compound & symmetry & theory & remark & result \\
\hline
AlCdLiS$_{3}$ & Cm & DFT (r2SCAN) & - & hole mass (harmonic mean over directions) 1.169 m_e \\
Cd$_{4}$SO$_{3}$ & P-43m & hybrid DFT (HSE06) & - & hole mass (harmonic mean over directions) 0.364 m_e \\
Zr2TaNb5Se12 & P1 & DFT (PBEsol) & doubtful & hole mass (harmonic mean over directions) 1.189 m_e \\
Au$_{2}$KCs$_{3}$P$_{2}$ & Pm & DFT (PBEsol) & - & hole mass (harmonic mean over directions) 1.382 m_e; shear modulus (Hill average) 7.03 GPa; Young's modulus (Hill average) 18.89 GPa; Poisson's ratio (Hill average) 0.343; longitudinal speed of sound in a polycrystal 2.255 km/s \\
ZnCdMg$_{2}$SeS$_{3}$ & Pm & AM05 & - & hole mass (harmonic mean over directions) 0.504 m_e; energy of mixing from Mg2CdZnSe4 and Mg2CdZnS4 in the Amm2 structure 6.884 meV/atom \\
InBiCl6 & P312 & mBJ & - & hole mass (harmonic mean over directions) 2.901 m_e \\
BiInK$_{2}$I$_{6}$ & R3 & DFT (LDA) & - & hole mass (harmonic mean over directions) 0.164 m_e \\
Ag$_{2}$SrSiS$_{3}$Se & P1 & DFT (r2SCAN) & - & hole mass (harmonic mean over directions) 0.408 m_e; shear modulus (Hill average) 18.06 GPa; Young's modulus (Hill average) 48.10 GPa; Poisson's ratio (Hill average) 0.332; longitudinal speed of sound in a polycrystal 3.941 km/s \\
Zn$_{2}$PbRbCsS$_{4}$ & Cm & mTASK & - & hole mass (harmonic mean over directions) 1.247 m_e \\
Ga$_{2}$InBAs$_{4}$ & Cm & hybrid DFT (HSE06) & - & hole mass (harmonic mean over directions) 0.121 m_e \\
Zn8S5Te3 & P3m1 & EV93 & - & hole mass (harmonic mean over directions) 0.350 m_e \\
InCaCl$_{3}$ & Cmcm & DFT (PBEsol) & - & hole mass (harmonic mean over directions) 1.501 m_e; shear modulus (Hill average) 9.77 GPa; Young's modulus (Hill average) 25.63 GPa; Poisson's ratio (Hill average) 0.312; longitudinal speed of sound in a polycrystal 3.350 km/s \\